rhombohedral Ga2CuAu4Sr (R-3m, No. 166), Li_Cu center, 1 in 4
functional: SOGGA
remark: doubtful: it includes the strain energy of another functional's geometry
substitution energy E_sub: -1.1 eV

coesite (SiO2), Re_Si center (site 2 of 2), 1 in 8
functional: M08-HX
computed energy separation between the highest filled and lowest empty states: 5.704 eV
net spin magnetic moment per cell: 1 μB
largest atomic spin magnetic moment: 0.990 μB

AlAg, (100) thin film, about 9 Å thick ({110} on the underlying cubic axes), with In for the outermost Al
functional: HSE06
vacuum work function: 4.0 eV

tetragonal BiZrY (P4/nmm, No. 129)
functional: MACE-MPA-0 (machine-learned potential)
E_f: -0.6 eV atom⁻¹

tetragonal InKRb2F6 (I4/m, No. 87), Si_In center, 1 in 4
functional: r²SCAN
lattice constant a: 6.349 Å
lattice parameter c: 9.210 Å
mean distance between the dopant and its 6 nearest neighbours: 1.706 Å
relative change in volume per atom: -0.580 %

(101) tetragonal Cs2TeCl4I2 surface (I4/mmm, No. 139), 12.5 Å film
functional: HISS+SOC
computed band-gap energy: 2.8 eV

Ta2Mo3C2N3 (P3m1), Cr substituting for Mo (site 1 of 3), 1 in 12
functional: HSE06
DOS near E_F (about ±0.4 eV): 0.168 states/eV per atom

monoclinic Zn4Pt4Sr3 (C2/m, No. 12)
functional: PBEsol
DOS near E_F (about ±0.4 eV): 0.350 states/eV per atom

wurtzite-derived ZnSiN2, Ge_N center (site 2 of 2), 1 in 16
functional: vdW-DF-cx
remark: doubtful: it includes the strain energy of another functional's geometry
substitution energy E_sub: 6.8 eV

(010) monoclinic ordered GaP0.6As0.4 surface (Cm, No. 8), 3.9 Å film
functional: HSE06
VBM depth below vacuum: 5.9 eV

In2CrTeO8 (Cmmm), (010) surface, 3.4 Å film
functional: HSE06
magnetization M: 0.2 Bohr magnetons per atom

hexagonal PtPdGe (P6_3mc, No. 186), neutral V_Ge center, 36-atom cell, from the pure elements
functional: PET-OMat-S (machine-learned potential)
defect formation energy: 2.3 eV

orthorhombic LaI3 (Cmcm, No. 63), 2D sheet, 1 layer
functional: r2SCAN+D3(BJ)
E_f: -2.0 eV atom⁻¹

HgO (P3221), Tl substituting for Hg, 1 in 12
functional: rev-vdW-DF2
remark: doubtful: it includes the strain energy of another functional's geometry
substitution energy E_sub: -0.5 eV

BaAu2SnSb (I-4m2), neutral Sn vacancy, 25-atom cell, from the pure elements
functional: optB88-vdW
remark: doubtful: it includes the strain energy of another functional's geometry
defect formation energy: 0.2 eV

(110) monoclinic La2NSeF surface (C2/m, No. 12), 3.8 Å film
functional: r²SCAN
remark: doubtful: the cells may differ in a second way, such as a distortion that only some of them made, so their differences needn't come from the stated change
VBM depth below vacuum: 3.8 eV

monoclinic Sc4GeCBi (P2_1/m, No. 11), Cd_Bi center, 1 in 4
functional: HSE06
DOS near E_F (about ±0.4 eV): 0.337 states/eV per atom

monoclinic Zn10Au3PdMg2 (Cm, No. 8)
functional: PET-MAD-S 1.6 (machine-learned potential)
E_f: -0.3 eV atom⁻¹

(110) tetragonal Al5Rh4Ru surface (P4/mmm, No. 123), 4.2 Å film
functional: r2SCAN+SOC
remark: doubtful: it includes the strain energy of another functional's geometry
surface energy per unit area: 2.3 J/m2

ScLaP2, (11-20) thin film, about 12 Å thick (on the ordered crystal's own axes)
functional: PBEsol
vacuum work function: 3.7 eV

triclinic Cu4Pt7 (P-1, No. 2)
functional: BEEF-vdW
DOS near E_F (about ±0.4 eV): 0.894 states/eV per atom

monoclinic Cu7GaPt8 (P2/m, No. 10), far pair
functional: HSE06
DOS near E_F (about ±0.4 eV): 0.335 states/eV per atom

orthorhombic W3VSe8 (Pmm2, No. 25)
functional: LDA+SOC
DOS near E_F (about ±0.4 eV): 0.334 states/eV per atom

orthorhombic HgCd2S2Se (Imm2, No. 44), P_Se center, 1 in 5
functional: LDA
remark: doubtful: it includes the strain energy of another functional's geometry
substitution energy E_sub: 1.7 eV

rhombohedral Sn2AuNi2Sb2 (R-3m, No. 166)
functional: PBEsol
DOS near E_F (about ±0.2 eV): 0.498 states/eV per atom

(100) orthorhombic Ga2BN3 surface (Imm2, No. 44), 4.4 Å film
functional: HLE17
computed direct gap E_g,dir: 1.645 eV

(11-20) trigonal ordered K0.5Na0.5CuTe surface (P-3m1, No. 164), 8.8 Å film
functional: r²SCAN
electron affinity: 2.4 eV

(101) tetragonal SrRbSb surface (P4/nmm, No. 129), 9.3 Å film
functional: HSE06
surface energy per unit area: 0.3 J/m2

(010) orthorhombic Pd4Pt5 surface (Immm, No. 71), 12.4 Å film
functional: PBEsol
surface energy per unit area: 2.3 J/m2

GaZr2Y, (110) thin film, about 8 Å thick (on the ordered crystal's own axes)
functional: HSE06
vacuum work function: 3.1 eV

(110) tetragonal Cu2MoTi3 surface (P4/mmm, No. 123), 4.4 Å film
functional: r²SCAN
computed band-gap energy: 0.0 eV

TaGeSb, (100) thin film, about 7 Å thick (on the ordered crystal's own axes), with V for the outermost Ta
functional: PBEsol
computed band-gap energy: 0.0 eV